Computed values

## Ag3BiSe4 (P-43m)
PBEsol results
frequency of the lowest Γ-point optical mode (negative values denote imaginary frequencies): 24.48 cm⁻¹

## TiCu4 (I4/m), (001)-plane biaxial strain: +4.5%, cell clamped out of plane
PBEsol results
density of states within about 0.2 eV of the Fermi energy: 0.548 states/eV per atom
energy difference ΔE with respect to the unstrained lattice: 43.38 meV/atom
mean in-plane stress σ_∥ (positive = tensile): 11.73 GPa

## CAuClSe (Cmcm)
rVV10 results
harmonic average of the effective mass of holes over crystal directions: 1.048 m_0

## CoPtNi2Al4 (I4mm)
PBEsol results
frequency of the lowest Γ-point optical mode (negative values denote imaginary frequencies): 110.4 cm⁻¹